Calculated properties

* Gd$_{7}$Pd$_{3}$ (P6$_{3}$mc): DFT (r2SCAN) bare intraband plasma frequency ħω_p 1.50 eV, smallest principal Drude plasma energy ħω_p 1.35 eV, energy of the lowest-lying plasmon 11.94 eV, plasmonic figure of merit −ε′/ε″ at 633 nm 0.30, solar absorptance α$_{s}$ (opaque) 44 %, daylight transmittance of a 10 nm film 33 %
* Sc$_{3}$RhGa$_{2}$AlGe$_{2}$ (Amm2): DFT (r2SCAN) bare intraband plasma frequency ħω_p 2.77 eV, smallest principal Drude plasma energy ħω_p 2.69 eV, energy of the lowest-lying plasmon 16.10 eV, solar absorptance α$_{s}$ (opaque) 51 %, daylight transmittance of a 10 nm film 22 %, hyperbolic window width 0.00 eV
* Ba$_{2}$In$_{4}$Ga$_{3}$Al (P$\bar{4}$m2): DFT (r2SCAN) bare intraband plasma frequency ħω_p 3.53 eV, smallest principal Drude plasma energy ħω_p 2.31 eV, energy of the lowest-lying plasmon 11.21 eV, solar absorptance α$_{s}$ (opaque) 38 %, daylight transmittance of a 10 nm film 15 %, hyperbolic window width 0.10 eV
* Pd$_{6}$PtAu$_{5}$ (Immm): DFT (r2SCAN) bare intraband plasma frequency ħω_p 4.60 eV, smallest principal Drude plasma energy ħω_p 4.36 eV, plasmonic figure of merit −ε′/ε″ at 633 nm 0.60, solar absorptance α$_{s}$ (opaque) 31 %, daylight transmittance of a 10 nm film 27 %, hyperbolic window width 0.00 eV